amorphous SiO2 with 4.1 OH per nm², reaction O-H* + O-Nb(NtBu)(NEt2)2* → (O)2Nb(NtBu)(NEt2)* + HNEt2 (later ligand exchange; following O-H* + Nb(NtBu)(NEt2)3 → O-Nb(NtBu)(NEt2)2* + HNEt2; the grafted Nb is bonded to one O of the surface), 1.45 nm² cell | r2SCAN+rVV10 (remark: one patch of a glass that a learned potential made) | H-N distance at the transition state (a bond that the reaction forms): 1.14 Å | Nb-O distance at the transition state (a bond that the reaction forms): 3.18 Å | O-H distance at the transition state (a bond that the reaction breaks): 1.36 Å | Nb-N distance at the transition state (a bond that the reaction breaks): 2.17 Å